Calculated properties

formula; space group; functional; result
MnPd5Ge; P4/mmm, no. 123; r²SCAN; "⟨q_Bader⟩(Mn) 0.97 e; ⟨q_Bader⟩(Pd) -0.31 e; ⟨q_Bader⟩(Ge) 0.56 e"
double perovskite strontium yttrium niobate; -; r²SCAN; "⟨q_Bader⟩(Sr) 1.62 e; ⟨q_Bader⟩(Y) 2.21 e; ⟨q_Bader⟩(Nb) 2.87 e; ⟨q_Bader⟩(O) -1.39 e"
V3W2Cr; Cmmm, no. 65; r²SCAN; "⟨q_Bader⟩(V) 0.66 e; ⟨q_Bader⟩(W) -0.91 e; ⟨q_Bader⟩(Cr) -0.15 e"
C5H12ClN; P21/c; r2SCAN+rVV10; "⟨q_Bader⟩(C) 0.03 e; ⟨q_Bader⟩(H) 0.14 e; ⟨q_Bader⟩(N) -1.13 e; ⟨q_Bader⟩(Cl) -0.77 e"
Sc2CrRu5B2; P4/mbm, no. 127; r²SCAN; "⟨q_Bader⟩(Sc) 1.58 e; ⟨q_Bader⟩(Cr) 0.69 e; ⟨q_Bader⟩(Ru) -0.63 e; ⟨q_Bader⟩(B) -0.35 e"
Lu3Ru; Pnma, no. 62; r²SCAN; "⟨q_Bader⟩(Lu) 0.97 e; ⟨q_Bader⟩(Ru) -2.91 e"
C18H24N6O6S2; P-1, no. 2; r2SCAN+rVV10; "⟨q_Bader⟩(C) 0.16 e; ⟨q_Bader⟩(H) 0.29 e; ⟨q_Bader⟩(O) -1.41 e; ⟨q_Bader⟩(N) -1.33 e; ⟨q_Bader⟩(S) 3.39 e"
C28H20Br2HgN8O2; P-1, no. 2; r2SCAN+rVV10; "⟨q_Bader⟩(Hg) 0.82 e; ⟨q_Bader⟩(C) 0.37 e; ⟨q_Bader⟩(O) -1.22 e; ⟨q_Bader⟩(N) -1.30 e; ⟨q_Bader⟩(H) 0.13 e; ⟨q_Bader⟩(Br) -0.47 e"
Y12SnSi4S28; P1, no. 1; r²SCAN; "⟨q_Bader⟩(Y) 2.06 e; ⟨q_Bader⟩(Sn) 1.66 e; ⟨q_Bader⟩(Si) 2.71 e; ⟨q_Bader⟩(S) -1.33 e"
WRu3; P63/mmc; r²SCAN; "⟨q_Bader⟩(W) 0.89 e; ⟨q_Bader⟩(Ru) -0.30 e"
Cu2InS3; Cc, no. 9; r²SCAN; "⟨q_Bader⟩(Cu) 0.60 e; ⟨q_Bader⟩(In) 1.31 e; ⟨q_Bader⟩(S) -0.84 e"
MgZn2Ga8; C2/m, no. 12; r²SCAN; "⟨q_Bader⟩(Mg) 1.58 e; ⟨q_Bader⟩(Zn) 0.04 e; ⟨q_Bader⟩(Ga) -0.21 e"
Y2MgNi; P4/mmm; r²SCAN; "⟨q_Bader⟩(Y) 1.27 e; ⟨q_Bader⟩(Mg) -0.54 e; ⟨q_Bader⟩(Ni) -2.00 e"
K3(B12H12)Br; R-3m, no. 166; r²SCAN; "⟨q_Bader⟩(K) 0.89 e; ⟨q_Bader⟩(B) 0.50 e; ⟨q_Bader⟩(H) -0.65 e; ⟨q_Bader⟩(Br) -0.83 e"
Y7Fe2Te2; Imm2, no. 44; r²SCAN; "⟨q_Bader⟩(Y) 1.21 e; ⟨q_Bader⟩(Fe) -2.58 e; ⟨q_Bader⟩(Te) -1.65 e"
Cu2Ag5Au5; C2/m, no. 12; r²SCAN; "⟨q_Bader⟩(Cu) 0.29 e; ⟨q_Bader⟩(Ag) 0.15 e; ⟨q_Bader⟩(Au) -0.27 e"
Ti2V; Cmmm; r²SCAN; "⟨q_Bader⟩(Ti) 0.38 e; ⟨q_Bader⟩(V) -0.76 e"
BiIn2GaI6; R3; r2SCAN+rVV10; "⟨q_Bader⟩(Bi) 1.15 e; ⟨q_Bader⟩(In) 0.67 e; ⟨q_Bader⟩(Ga) 0.58 e; ⟨q_Bader⟩(I) -0.51 e"
YPd3Au3; R-3; r²SCAN; "⟨q_Bader⟩(Y) 1.81 e; ⟨q_Bader⟩(Pd) -0.24 e; ⟨q_Bader⟩(Au) -0.36 e"
YCu2Al5; Immm, no. 71; r²SCAN; "⟨q_Bader⟩(Y) 1.66 e; ⟨q_Bader⟩(Cu) -3.01 e; ⟨q_Bader⟩(Al) 0.87 e"
C14H8Cl2N2O4; P-1; r2SCAN+rVV10; "⟨q_Bader⟩(C) 0.41 e; ⟨q_Bader⟩(H) 0.24 e; ⟨q_Bader⟩(O) -1.19 e; ⟨q_Bader⟩(N) -1.29 e; ⟨q_Bader⟩(Cl) -0.18 e"
Ti5PtZn4; P4/mmm, no. 123; r²SCAN; "⟨q_Bader⟩(Ti) 1.17 e; ⟨q_Bader⟩(Pt) -1.77 e; ⟨q_Bader⟩(Zn) -1.03 e"
Ag2FeInO4; P-3m1, no. 164; r2SCAN+U; "⟨q_Bader⟩(Ag) 0.52 e; ⟨q_Bader⟩(Fe) 1.92 e; ⟨q_Bader⟩(In) 1.95 e; ⟨q_Bader⟩(O) -1.23 e"
RaGaAtO6; P312, no. 149; r²SCAN; "⟨q_Bader⟩(Ra) 1.75 e; ⟨q_Bader⟩(Ga) 2.00 e; ⟨q_Bader⟩(At) 3.29 e; ⟨q_Bader⟩(O) -1.17 e"